Calculated properties

[PBEsol] monoclinic zinc metatitanate in C2/m: conduction-band effective mass = 1.43 m_e
[EAM (force field)] orthorhombic Fe7Pd in Cmmm, [100] axis strained uniaxially by -1%: strain energy = 0.438 meV atom⁻¹, tension-positive uniaxial stress = -1.157 GPa
[PET-OMat-S (machine-learned potential)] tetragonal Ag6InSn in P4/mmm: lowest q = 0 optical phonon frequency ν_opt (minus sign if imaginary) = 43.45 cm^-1
[PBE+D3(BJ)] BiSb3Se3Te3, sheet, +2% uniaxial strain in its plane, at right angles to a shortest lattice vector (remark: doubtful): ionization potential = 5.65 eV
[GFN1-xTB (tight binding)] WMoS4, free-standing 2D crystal, in-plane strain: +0.75%, biaxial: strain energy = 1.292 meV atom⁻¹, mean in-plane 2D stress (positive = tensile) = 0.894 N/m
[LDA (VWN)] monoclinic iron oxychloride in P2/c: highest spin magnetic moment among all atomic sites = 3.412 μB
[PET-OMat-S (machine-learned potential)] monoclinic TiMoN in C2: G_Hill = 79.40 GPa, VRH-averaged elastic modulus E = 209.8 GPa, maximum phonon frequency at Γ (simulation cell) = 621.1 cm^-1, energy relative to the Imma ordering = -15.94 meV atom⁻¹
[PBEsol] Ca2TiSnO6 in P4/mmm: theoretical electronic band gap = 1.80 eV